Al<sub>2</sub>GaP<sub>2</sub>Sb (Cm), (0 1 0) slab, 8.0 Å thick layer by HSE12s+SOC => conduction band minimum below the vacuum level 4.1 eV
PbLaSbO<sub>6</sub> (P312), (11-20) slab, 8.2 Å thick layer by HSE06 hybrid DFT => conduction band minimum below the vacuum level 4.7 eV
FrAsH (C2/m), (0 1 0) slab, 5.7 Å thick layer by HSEsol => conduction band minimum below the vacuum level 0.9 eV
B2CS (I-42d), (110) surface, 10.2 Å film by r2SCAN+rVV10 => conduction band minimum below the vacuum level 4.4 eV
Pb<sub>4</sub>GeSe<sub>5</sub> (I4), (1 0 0) slab, 9.5 Å thick layer by r2SCAN meta-GGA => conduction band minimum below the vacuum level 3.4 eV
Ti2Te3 (C2/m), (010) surface, 7.5 Å film by HSE12s => conduction band minimum below the vacuum level 4.2 eV
AgYS<sub>2</sub> (P2/m), (1 0 0) slab, 6.5 Å thick layer by r2SCAN+SOC => conduction band minimum below the vacuum level 2.7 eV
Al<sub>2</sub>BAs<sub>3</sub> (I-4m2), (1 0 0) slab, 7.5 Å thick layer by DFT-LDA => conduction band minimum below the vacuum level 4.9 eV
K<sub>2</sub>HOBr (P2<sub>1</sub>/m), (1 0 0) slab, 19.0 Å thick layer by DFT (PBEsol) => conduction band minimum below the vacuum level 1.1 eV
AuCsTe (Pmma), (0 0 1) slab, 7.3 Å thick layer by DFT (PBEsol) => conduction band minimum below the vacuum level 2.2 eV
BaSeS (Cmcm), freestanding sheet, 1 ML by r2SCAN+D3(BJ) => conduction band minimum below the vacuum level 3.2 eV
Al<sub>4</sub>InAs<sub>3</sub>Sb<sub>2</sub> (Imm2), (1 0 0) slab, 8.4 Å thick layer by mTASK => conduction band minimum below the vacuum level 3.4 eV
Ge-III, (1 0 0) slab, d<sub>slab</sub> = 5.9 Å, hydrogen termination by LAK => conduction band minimum below the vacuum level 3.4 eV
PdNa<sub>2</sub>Cl<sub>6</sub> (R-3), freestanding sheet, thickness of 3 layers by DFT-LDA => conduction band minimum below the vacuum level 6.2 eV
Ag<sub>2</sub>S (P2<sub>1</sub>2<sub>1</sub>2<sub>1</sub>), (0 0 1) slab, 10.6 Å thick layer by r2SCAN meta-GGA => conduction band minimum below the vacuum level 5.1 eV; vs lab value: Ag2S (P21/c): electron affinity 3.66 eV
Ge<sub>2</sub>AlTaO<sub>6</sub> (R3), freestanding sheet, thickness of 2 layers by vdW-DF-C09 (remark: doubtful) => conduction band minimum below the vacuum level 3.2 eV
SbS<sub>2</sub> (C2/m), freestanding sheet, thickness of 2 layers by TM => conduction band minimum below the vacuum level 3.5 eV
PbZrF6 (Cmme), (110) surface, 12.5 Å film by DFT (PBEsol) => conduction band minimum below the vacuum level 3.2 eV
LiRbCl<sub>2</sub> (Cmcm), (1 0 0) slab, 10.2 Å thick layer by DFT-LDA => conduction band minimum below the vacuum level 2.1 eV
TbNaSe<sub>2</sub> (R-3m), (11-20) slab, 8.2 Å thick layer by HSE06 hybrid DFT (remark: doubtful: this k-mesh is coarse for a metal) => conduction band minimum below the vacuum level 2.5 eV
AlGa<sub>3</sub>SeTe<sub>5</sub> (Cm), (0 1 0) slab, 4.1 Å thick layer by HISS => conduction band minimum below the vacuum level 3.6 eV
Tl5BiSe4 (C2/m), (110) surface, 8.3 Å film by TASK => conduction band minimum below the vacuum level 2.0 eV
Mg2CdN2 (I4/mmm), (110) surface, 8.8 Å film by DFT-LDA => conduction band minimum below the vacuum level 4.0 eV
KBH<sub>4</sub> (P4<sub>2</sub>/nmc), (1 0 0) slab, 4.6 Å thick layer by SG4 => conduction band minimum below the vacuum level 1.0 eV